According to DFT-r2SCAN, a neutral C-site vacancy (VC) (next to 2 Ta and 4 Zr) in tetragonal ZrTa₂C₃ (#139) (30 atoms/cell) has an electronic DOS in a window of about ±0.4 eV centered on the Fermi energy of 0.284 states/eV per atom.

According to optB88-vdW, neutral antisite Al on the Zr sublattice (AlZr) in rhombohedral Zr₂AlN (#166) (52 atoms/cell) has an electronic DOS in a window of about ±0.4 eV centered on the Fermi energy of 0.391 states/eV per atom.

At the r2SCAN+rVV10 level, neutral antisite Ni on the Pd sublattice (NiPd) (next to 4 Au, 4 In and 3 Pd) in trigonal PdNiAuIn₂ (#156) (30 atoms/cell) shows an electronic DOS in a window of about ±0.4 eV centered on the Fermi energy of 0.457 states/eV per atom.

According to DFT (LDA), Ge3SiC (Cm) has an electronic DOS in a window of about ±0.4 eV centered on the Fermi energy of 0.055 states/eV per atom.

At the DFT-HSE06 level, Rh substituting for Ir in MgIrP (P21/c) (1 in 8) shows an electronic DOS in a window of about ±0.4 eV centered on the Fermi energy of 0.133 states/eV per atom.

According to DFT-r2SCAN, orthorhombic Mg₂InCuAl₃Ge₂ (#38) has an electronic DOS in a window of about ±0.4 eV centered on the Fermi energy of 0.294 states/eV per atom and an energy relative to the composition-weighted average of Mg₃CuAl₃Ge₂ and In₃CuAl₃Ge₂ in their P-62m forms of 17.76 meV/atom.

According to TM, neutral antisite Cr on the W sublattice (CrW) in cubic WCrMn₄ (#216) (24 atoms/cell) has an electronic DOS in a window of about ±0.4 eV centered on the Fermi energy of 1.395 states/eV per atom.

According to TM, trigonal Y₃Sb₂Se (#164) has an electronic DOS in a window of about ±0.4 eV centered on the Fermi energy of 0.310 states/eV per atom.

According to BEEF-vdW, neutral antisite S on the Ni sublattice (SNi) in gersdorffite-P213 (NiAsS) (24 atoms/cell) has an electronic DOS in a window of about ±0.4 eV centered on the Fermi energy of 0.494 states/eV per atom.

According to DFT-PBEsol, monoclinic Ca₂La₂Ru (#10) has an electronic DOS in a window of about ±0.4 eV centered on the Fermi energy of 0.961 states/eV per atom.

At the DFT-PBEsol level, Zn substituting for Tl in Tl2CuNiF6 (P4/mmm) (1 in 6) (remark: not the ground state) shows an electronic DOS in a window of about ±0.4 eV centered on the Fermi energy of 0.389 states/eV per atom, a spin polarization P close to the Fermi level of -34.51 %, a cell spin magnetic moment of 5.799 μ_B and a maximum atom-resolved spin moment of 1.657 μ_B.

According to DFT-PBEsol, neutral antisite Re on the Sc sublattice (ReSc) (next to 12 Re, 1 Sc and 3 U) in trigonal Sc₃URe₈ (#156) (36 atoms/cell) has an electronic DOS in a window of about ±0.4 eV centered on the Fermi energy of 1.090 states/eV per atom, a spin polarization P close to the Fermi level of 4.77 %, a cell spin magnetic moment of 1.754 μ_B and a maximum atom-resolved spin moment of 0.454 μ_B.

According to DFT-r2SCAN, cubic Mn₈FeNi₃As₄ (#215) has an electronic DOS in a window of about ±0.4 eV centered on the Fermi energy of 0.417 states/eV per atom, a spin polarization P close to the Fermi level of 49.79 % and a maximum atom-resolved spin moment of 3.224 μ_B.

According to rev-vdW-DF2, monoclinic La₄Pd₄Zn₃Sn (#6) has an electronic DOS in a window of about ±0.4 eV centered on the Fermi energy of 0.568 states/eV per atom.

At the r2SCAN+D3(BJ)-ATM+SOC level, In substituting for Ag in LaAg2Al2 (I4/mmm) (25% In) shows an electronic DOS in a window of about ±0.4 eV centered on the Fermi energy of 0.419 states/eV per atom.

At the DFT (LDA) level, AgPd7Al (Imm2) shows an electronic DOS in a window of about ±0.4 eV centered on the Fermi energy of 0.915 states/eV per atom.

At the DFT-r2SCAN level, a neutral Pd-site vacancy (VPd) (site 5 of 5) in tetragonal CaLa₃Pd₁₂ (#123) (32 atoms/cell) shows an electronic DOS in a window of about ±0.4 eV centered on the Fermi energy of 0.403 states/eV per atom.

At the optB88-vdW level, an In dopant on a Ti site (InTi) in orthorhombic W₂TiMoTe₈ (#25) (on 1 of 4 sublattice sites) shows an electronic DOS in a window of about ±0.4 eV centered on the Fermi energy of 0.403 states/eV per atom.

At the DFT-r2SCAN level, a neutral N interstitial defect (Nᵢ) in trigonal ordered Sr₀.₇₅Ca₀.₂₅Al₂ (#156) (36 atoms/cell) shows an electronic DOS in a window of about ±0.4 eV centered on the Fermi energy of 0.432 states/eV per atom.

At the DFT-r2SCAN level, tetragonal PuTe₂ (#129) shows an electronic DOS in a window of about ±0.4 eV centered on the Fermi energy of 0.871 states/eV per atom, a spin polarization P close to the Fermi level of 84.59 % and a maximum atom-resolved spin moment of 5.095 μ_B.

At the WC level, neutral antisite Ca on the In sublattice (CaIn) in tetragonal CaNi₂In₂ (#139) (25 atoms/cell) shows an electronic DOS in a window of about ±0.4 eV centered on the Fermi energy of 0.629 states/eV per atom.

According to DFT-r2SCAN, orthorhombic Ti₃Si (#63) (remark: doubtful: the cell's symmetry or starting geometry may have kept it from a lower structure) has an electronic DOS in a window of about ±0.4 eV centered on the Fermi energy of 0.908 states/eV per atom.

According to vdW-DF2, Cu substituting for Zr in AlB2-type ZrB2 (P6/mmm) (25% Cu) has an electronic DOS in a window of about ±0.4 eV centered on the Fermi energy of 0.251 states/eV per atom.

At the SCAN+rVV10 level, tetragonal ordered Ta₁.₅Nb₁.₅In (#107) shows an electronic DOS in a window of about ±0.4 eV centered on the Fermi energy of 0.596 states/eV per atom.